Calculated properties

1. Al$_{2}$Ga$_{5}$P$_{2}$As$_{5}$ in Cm, no. 8: PBE lattice constant a 6.950 Å, lattice constant b 4.012 Å, lattice constant c 23.05 Å
2. SnMgGeO$_{5}$ in Amm2, no. 38: r2SCAN lattice constant a 9.958 Å, lattice constant b 3.800 Å, lattice constant c 9.980 Å
3. Ta$_{2}$LuLaO$_{8}$ in C2, no. 5: PBEsol lattice constant a 7.024 Å, lattice constant b 11.06 Å, lattice constant c 5.076 Å
4. rock-salt SrTe: PBE lattice constant a 6.717 Å, density 4.717 g/cm³, mean distance to the nearest neighbour 3.358 Å, shortest distance between two atoms 3.358 Å [measured: a = 6.66 Å (cF8), density 4.83 g/cm³ (rock-salt)]